DFT results

crystal; symmetry; system; theory; formation energy E_f [eV]
Sr2Pd4GeBi3; P-4m2, tetragonal; neutral vacancy on the Sr sublattice, 30-atom cell, from the pure elements; PBEsol; 3.37